Simulation summary

PBEsol run on Ta₂WMn (Pmma, #51) finished: density of states within about 0.4 eV of the Fermi energy = 0.556 states/eV per atom, arithmetic mean of the Voigt and Reuss shear moduli = 110.6 GPa, E_Hill = 290.1 GPa, Poisson's ratio (Voigt–Reuss–Hill average) = 0.312, speed of sound (longitudinal, polycrystalline) = 4.979 km s⁻¹, transverse wave speed cT in a polycrystalline solid = 2.604 km s⁻¹
r2SCAN run on CoNi₃Si₈ (Fmmm, #69) finished: density of states within about 0.4 eV of the Fermi energy = 0.153 states/eV per atom
r2SCAN run on Rh2Pt9Au (P4/mmm), Zn substituting for Rh, 1 in 4 finished: density of states within about 0.4 eV of the Fermi energy = 1.302 states/eV per atom
PBEsol run on Rh₁₂Ti₃Al (Fmm2, #42) finished: density of states within about 0.4 eV of the Fermi energy = 0.988 states/eV per atom, mixing enthalpy with respect to Pmmn Rh₃Al and Pmmn Rh₃Ti = 4.265 meV atom⁻¹